Calculated properties

Task: estimate the GGA-PBEsol result for V substituting for Ti (site 1 of 2) in Ti2Si3C5 in P3m1 (1 in 6) (remark: doubtful: it includes the strain energy of another functional's geometry).
Answer: ΔE_sub 0.82 eV

Task: estimate the MACE-MPA-0 (machine-learned potential) result for tin replacing aluminum (site 2 of 3) in Al3As7Ga4 in R3m (site fraction 1/9).
Answer: ΔE_sub 1.14 eV

Task: estimate the PET-OMAD-S (machine-learned potential) result for Sn substituting for In in In2GaAl2Sb5 in Cm (1 in 6).
Answer: ΔE_sub 0.27 eV

Task: estimate the GGA-PBE result for lithium replacing cadmium in CdHg3Te4 in P-43m (site fraction 1/4).
Answer: ΔE_sub -0.21 eV

Q: What does PET-OMat-S (machine-learned potential) give for germanium replacing aluminum in AlGa2In2Sb5 in R3m (site fraction 1/4)?
A: The ΔE_sub is 0.73 eV.

Q: What does DFT-LDA give for bismuth replacing silicon (site 2 of 2) in GeN8Si5 in I-4 (site fraction 1/10)?
A: The ΔE_sub is 6.30 eV.

Q: What does DFT-LDA give for aluminum replacing tin in C7Sn in P-43m (site fraction 1/4)?
A: The ΔE_sub is -3.69 eV.

Q: What does GGA-PBE give for indium replacing germanium (next to 3 Ge and 1 Si) in Ge3Si in P2/m (site fraction 1/24)?
A: The ΔE_sub is 0.80 eV.

Q: What does GGA-PBE give for phosphorus replacing nitrogen in WC-type niobium nitride in P-6m2 (1-in-27 doping, with -0.5% equibiaxial strain parallel to (0001))?
A: The ΔE_sub is 2.80 eV.

Q: What does PBE+D3(BJ) give for O substituting for N (site 4 of 4) in Ga2AlN2P in P3m1 (1 in 12) (remark: doubtful: it includes the strain energy of another functional's geometry)?
A: The ΔE_sub is -0.82 eV.

Task: estimate the DFT-LDA result for antimony replacing lead in massicot (lead(II) oxide) (site fraction 1/16) (remark: doubtful: it includes the strain energy of another functional's geometry).
Answer: ΔE_sub 0.54 eV

Task: estimate the PET-OMat-S (machine-learned potential) result for Te substituting for Se (next to 3 Sn) in SnGeSe2 in Pmn21 (1 in 16) (remark: doubtful: it includes the strain energy of another functional's geometry).
Answer: ΔE_sub 0.48 eV

Q: What does PBE+D3(BJ) give for In substituting for Sn in ZrSnSe4 in P2/m (under -3% of biaxial strain in the (100) plane ({0001} on the underlying hexagonal axes), 1 in 4)?
A: The ΔE_sub is 0.24 eV.

Q: What does PET-OMat-S+D3(BJ) (machine-learned potential) give for sulfur replacing chlorine (site 2 of 3) in AgCl5Na4 in Immm (site fraction 1/15)?
A: The ΔE_sub is 2.43 eV.

Task: estimate the PET-OMat-S (machine-learned potential) result for lithium replacing palladium in Pd2Pt3 in C2/m (site fraction 1/12).
Answer: ΔE_sub -1.36 eV

Task: estimate the GGA-PBE result for antimony replacing silicon in Co4Ge3Si in R3 (site fraction 1/4).
Answer: ΔE_sub 1.84 eV

Q: What does GGA-PBEsol give for Sn substituting for Al in InAlPAs in Pmm2 (1 in 8)?
A: The ΔE_sub is 1.69 eV.

Task: estimate the GGA-PBEsol result for zirconium replacing titanium in C3Hf2Ti in P-3m1 (site fraction 1/4).
Answer: ΔE_sub -0.03 eV

Q: What does r2SCAN meta-GGA give for silicon replacing arsenic (site 1 of 2) in AsPd2 in P31m (site fraction 1/9)?
A: The ΔE_sub is -0.87 eV.

Task: estimate the PET-MAD-S 1.6 (machine-learned potential) result for selenium replacing antimony in AlInNSb in R3m (site fraction 1/7).
Answer: ΔE_sub -1.71 eV

Task: estimate the PBE+D3(BJ) result for bromine replacing selenium in Ga4S2SeTe in P3m1 (site fraction 1/4).
Answer: ΔE_sub 0.77 eV

Q: What does DFT-LDA give for chlorine replacing oxygen (3-fold site) in Ba2LaNbO6 in C2/m (site fraction 1/18) (remark: doubtful: it includes the strain energy of another functional's geometry)?
A: The ΔE_sub is 3.38 eV.

Q: What does GGA-PBEsol give for S substituting for N (next to 6 Nb) in Nb2WCN2 in P3m1 (1 in 8)?
A: The ΔE_sub is 1.99 eV.

Q: What does r2SCAN meta-GGA give for selenium replacing phosphorus (next to 4 Al) in Al4GaP5 in I-4 (site fraction 1/15) (remark: doubtful: it includes the strain energy of another functional's geometry)?
A: The ΔE_sub is 0.79 eV.